Crystal & Symmetry & Method & Electron effective mass m* [m_e] \\
\hline
Ba4N2HI & R-3m & HSE06 & 0.74 \\
Cd2InPN4 & Pmn21 & HSE06 & 0.23 \\